Simulation summary

PdRuIrNiSi₈ [P2/m] by r²SCAN -> formation energy per atom -0.35 eV per atom
In₄Ga₂Se₃S₃ [Cm] by r2SCAN+D3(BJ) -> average electron effective mass 0.25 mₑ
hafnium zirconate (HfZrO₄) [Pmmn], (1 0 0) face, film thickness 5.3 Å by PBE0@PBE -> calculated band gap Eg 4.98 eV
WS2, sheet by GGA-PBE -> ionization potential 5.71 eV